La4SnSe2S [I4/mmm, tetragonal] by DFT-LDA -> density of states within about 0.4 eV of the Fermi level 0.500 states/eV per atom